We ran DFT (r2SCAN) on the (40-1) surface of Li3Mg8Ag (C2/m) and found that its work function is 3.79 eV. We ran DFT (r2SCAN) on the (111) Ta$_5$Ge$_3$ surface (I4/mcm) and found that its work function is 4.31 eV. We ran DFT (r2SCAN) on the (111) Nb$_3$Si$_2$ surface (P4/mbm) and found that its work function is 4.37 eV. We ran DFT-PBEsol on the (041) surface of YGe3 (Cmcm) and found that its work function is 4.26 eV. We ran r2SCAN+rVV10 on the (110) surface of In3GaSb4 (P-43m) and found that its work function is 4.05 eV. When the (010) Pd$_5$In$_3$ surface (Pbam) is calculated with DFT (r2SCAN), the work function is 4.42 eV. We ran DFT (r2SCAN) on the (101) CaPd$_2$Si surface (Pnma) and found that its work function is 2.91 eV. We ran DFT (r2SCAN) on the (115) Sr$_5$Rh$_{14}$B$_{10}$ surface (Fmmm) and found that its work function is 3.11 eV. We ran DFT (r2SCAN) on the (011) MnAu$_5$ surface (Pmmn) and found that its work function is 4.80 eV. When the (013) surface of MoCoB (Pnma) (no spin) is calculated with DFT (r2SCAN), the work function is 4.61 eV. We ran DFT (r2SCAN) on the (131) Sc$_6$SeS$_5$ surface (C2/m) and found that its work function is 2.73 eV. We ran DFT (r2SCAN) on the (061) NdMg$_4$Ga$_2$ surface (Cmmm) and found that its work function is 3.45 eV.